DFT results

PbBeMgGeAs$_4$ in C2 by GW (G0W0 from r2SCAN) (remark: doubtful) -> calculated smallest direct gap 0.627 eV
Ca5MgTe5S in Cm, +1.5% biaxial strain in the (100) plane, other dimensions held by vdW-DF-cx -> calculated smallest direct gap 2.163 eV